P at the Σ3 (112)[1-10] symmetric tilt grain boundary in fcc Ir, interstitial, 2.76 solute atoms per nm²; r2SCAN + Landauer transport (remark: this method missed its lab check on pure metals' clean boundaries; may not be converged); additional specific resistance due to the solute -0.111 fΩ m²; resistance-area product 0.463 fΩ m²; average probability of electron reflection 48.1 %; G/A (Landauer) 1.038 ×10¹⁵ S/m²
decomposition of adsorbed cyclic CH(O)CHCHCHCH to adsorbed cyclopentadienyl and adsorbed atomic oxygen on the (111) surface of nickel; harmonic transition-state theory on optB88-vdW//rev-vdW-DF2 (remark: the same calculation in rev-vdW-DF2 missed its lab check on barriers); base-10 logarithm of the forward reaction rate constant in s⁻¹ at 200 °C 9.2; base-10 logarithm of the forward reaction rate constant in s⁻¹ at 300 °C 10.0; base-10 logarithm of the forward reaction rate constant in s⁻¹ at 400 °C 10.5; common logarithm of the rate constant of the back reaction in s⁻¹ per site, at 300 °C and unit coverages -0.2
CH2CHCHCHO adsorbed on Rh(211); RPBE//rev-vdW-DF2 (remark: the same calculation in rev-vdW-DF2 missed its lab check); formation energy w.r.t. CH4(g) + H2O(g) + H2(g) 4.20 eV
reaction Al(CH3CH(CH2)CH3)2(Me-amd)* → Al(CH3CH(CH2)CH3)(Me-amd)* + CH3CH(CH2)CH3* on Al-terminated θ-CuAl2(001), Me-amd: N,N'-dimethylacetamidinate; optB88-vdW//rev-vdW-DF2 (remark: the same calculation in rev-vdW-DF2 missed its lab check); transition-state energy relative to the adsorbed reactant 0.78 eV; transition-state energy relative to the gas-phase reactant -1.34 eV
Al0.83Sc0.17N:Y (12.5 cat%), layered hexagonal structure with the layers fixed flat, stress-free, one quasi-random Al34Sc8Y6N48 cell; LDA (remark: not checked against measurements); lattice parameter a 3.429 angstrom; c 4.298 angstrom
bare Mo(110), reaction MoCl5 → MoCl4* + Cl* at a full inhibitor layer of imidazole (bound by imidazole → C3H3N2* + ½ H2; 5.9 per nm²), 1.54 nm² cell; r2SCAN+rVV10; shorter of the two reacting Mo-Cl distances at the TS 2.90 angstrom; larger reactive Mo-Cl separation at the transition state 3.12 angstrom
enol of pentane-2,4-dione adsorbed on the clean (110) face of InP, coverage 0.68 per nm², intact; rev-vdW-DF2//r2SCAN+rVV10 (remark: the same calculation in r2SCAN+rVV10 missed its lab check); electronic adsorption energy ΔE_ads, exothermic negative -0.91 eV
reaction Rh(C2H4)2Cp(g) + 2 Al(C2H5)3(g) → RhAl(s) + Al(C2H5)2Cp(g) + 5 C2H4(g) + C2H6(g) + H2(g); CCSD(T) with measured sublimation enthalpies and rev-vdW-DF2's formation energy of the solid; 298 K reaction enthalpy -0.64 eV
zinc blende GaN, stress-free; GGA-PBEsol (remark: not checked against measurements); ΔE relative to wurtzite 11.6 meV per formula unit
SiMe3(OMe) adsorbed on 4H-SiC(0001), with one OH on each top Si atom, coverage 1.02 per nm², intact; HSE06-D3//r2SCAN+rVV10 (remark: not checked against measurements; an idealized termination); electronic adsorption energy ΔE_ads, exothermic negative -0.55 eV
β-Si3N4(0001) slab capped with 6.0 NH2/nm² and 6.0 NH/nm², etch step (*N)2(*NH)Si(OCH3) + HF(g) → (*N)2(*NH)SiF + CH3OH(g) (HF replacing OCH3), 1.50 nm² cell; RPBE//r2SCAN+rVV10 (remark: r2SCAN+rVV10 missed its lab check on barriers); E_a (from the adsorbed state) 1.88 eV; transition state energy E_TS referenced to the free reactants 1.54 eV; backward barrier from the surface-bound products 2.39 eV
Ge(110) with adsorbed H covering the rest of the surface, band of the Ge-H stretch of GeH bonded to three Ge (2 modes per cell) at the reacting site after the step SiH3CH3(g) → SiH2CH3* + H* (at two bonded surface atoms (bare Ge and bare Ge)), 1.4 nm² cell; r2SCAN+rVV10 (remark: the product may have lower forms); position of the band's lowest-lying mode in the harmonic approximation 2031 cm^-1; harmonic wave number of the uppermost mode in the band 2040 cm^-1
solid Y(C5HMe4)3 (C5HMe4 has SMILES Cc1c(C)c(C)[cH-]c1C), molecular crystal, space group R-3, 2 formula units per primitive cell; rev-vdW-DF2; average yttrium–carbon bond length 2.719 angstrom; closest approach of carbon and hydrogen atoms in different molecules 2.70 angstrom; intermolecular d_min(H···H) 2.19 angstrom; intermolecular d_min(C···C) 3.55 angstrom
monoclinic ZrO2 [P21/c], vacancy of Zr, charge -3, spin 1/2, about C1 symmetry; PBEsol on HSE06 geometries (remark: this charge is never the stable one); net spin magnetization summed over all O sites 1.02 electrons; net spin magnetization summed over all Zr sites -0.02 electrons
gaseous GaH3⁻, doublet, anion of: gallium trihydride; ωB97X-D3(BJ); zero-point vibrational energy (ZPVE) 0.452 eV
amorphous ternary oxide containing indium and gallium in a mole ratio of 1 to 1, O atom (bonded to 1 In and 2 Ga; to 2 In and 2 Ga without the defect; 2.96 Å from the defect) at an O vacancy holding one H (charge +1; as H on metal; the missing O was bonded to 1 In and 2 Ga; nearest metals Ga at 1.8 Å, Ga at 2.2 Å, In at 2.5 Å, Ga at 2.8 Å and In at 3.6 Å); r²SCAN (remark: not checked against measurements; a learned potential made the glass; without the cell's charged background, about 0.2 eV higher per unit of positive charge; with the core hole its sign may differ); O 1s XPS binding energy shift (initial-state approximation) referenced to the mean of all O sites in the defect-free film 0.03 eV; O 1s binding energy shift in the initial-state approximation, relative to the same atom without the defect 0.10 eV
gaseous AlHEt2, name: diethylhydridoaluminium; B2GP-PLYP-D3(BJ)//ωB97X-D3(BJ) (remark: not checked against measurements; the ion is at best metastable); adiabatic electron affinity 0.06 eV; anion vertical detachment energy 0.75 eV
gaseous ScMe(OH), name: hydroxo(methyl)scandium; ωB97M-V//ωB97X-D3(BJ) (remark: not checked against measurements); adiabatic electron affinity 0.68 eV
Ni/Ti(0001) (single adatom); GGA-PBEsol (remark: the program warned about an electronic state); minimum adatom–Ti distance in the ground-state adsorption geometry 2.35 angstrom; vertical distance above the outermost atom of the clean surface, at the minimum-energy site 1.60 angstrom; adatom local spin magnetic moment, magnitude, by Hirshfeld analysis at the energetically most favourable site 0.01 μ_B
perovskite SrTiO3 with 1 Ba for Sr in 4 formula units, (111) film at +2% biaxial strain, space group Pm, pseudocubic axes a ≤ b ≤ c; r2SCAN+rVV10 (remark: this method missed its lab check; for one orientation of the dopants; the cell is polar, so this may be a frozen ferroelectric's response; r2SCAN+rVV10 missed a lab check of how strain shifts anatase's soft mode; omits the quantum motion that keeps real SrTiO3 non-polar); polar soft-mode frequency ω_SM along a 147 cm^-1; frequency of the soft mode polarized along b 95 cm^-1; soft-mode frequency ω_s in the c direction 95 cm^-1; ratio of the soft-mode dielectric strength to the ionic permittivity along a 0.17; fraction of the b-axis ionic permittivity due to the soft mode 0.16; soft-mode share of the c-axis lattice permittivity 0.16
amorphous ternary oxide containing indium and zinc in a mole ratio of 5 to 1, In atom (bonded to 5 O; 2.99 Å from the defect) at interstitial H (charge +1; as a hydroxyl; nearest metals In at 2.6 Å, In at 2.7 Å, In at 2.9 Å, In at 3.0 Å and In at 3.2 Å); r²SCAN (remark: such values missed their lab check, which had only other elements; a learned potential made the glass); ¹¹⁵In quadrupole coupling C_Q (eQV_zz/h) 300 MHz; electric field gradient asymmetry parameter 0.75
amorphous ternary oxide containing indium and zinc in a mole ratio of 1 to 3, Zn atom (bonded to 4 O; 3.15 Å from the defect) at an O vacancy (charge 0; the missing O was bonded to 1 In and 3 Zn; nearest metals Zn at 1.7 Å, Zn at 1.9 Å, In at 2.2 Å, Zn at 2.4 Å and Zn at 3.1 Å); HSE06 on r2SCAN geometries (remark: such values missed their lab check; a learned potential made the glass; it may ionize in a larger cell); C_Q(⁶⁷Zn) 20.1 MHz
SiO2 on Si(001) under 1.5% biaxial tension, Si dangling bond (backed by two Si and one O) (charge 0; spin moment 1 μB; 0.8 Å into the Si from the interface; nearest its centre are Si at 0.0 Å, O at 1.6 Å and Si at 2.3 Å) in a stack; PBEsol on HSE06 geometries (remark: atoms' shifts narrowly missed their lab check; one small model of the interface); defect-induced Si 2p BE shift without final-state effects (mean of 3 atoms 3.8 Å from the defect center, lower signed value of the 2 site types there) -0.02 eV; defect-induced Si 2p XPS binding energy shift in the initial-state approximation, averaged over the 2 atoms forming the higher-valued of 2 sets located 3.8 Å from the center of the defect 0.03 eV; defect-induced O 1s XPS binding energy shift in the initial-state approximation, averaged over 2 atoms located 3.8 Å from the center of the defect 0.01 eV; defect-induced initial-state O 1s core-level shift for one atom 3.9 Å from the defect center -0.04 eV; defect-induced initial-state Si 2p core-level shift for one atom 3.9 Å from the defect center 0.00 eV; defect-induced initial-state Si 2p core-level shift for one atom 4.0 Å from the defect center 0.03 eV
gas-phase reaction SiEtCl3 → SiHCl3 + C2H4; PBE0-D3(BJ) (remark: not checked against measurements); 298 K reaction enthalpy 163.2 kJ/mol; reaction entropy at 298 K and 1 bar 147 J/(mol K)